When a Ga interstitial defect in Ge (ground-state configuration along the migration path) is calculated with DFT-HSE06 (remark: the same calculation in r2SCAN missed its lab check), the charge-state +1 relaxation volume, Fermi level pinned to the valence band edge is 22.4 Å³ and the defect relaxation volume in charge state +1 at E_F = E_CBM is 30.5 Å³.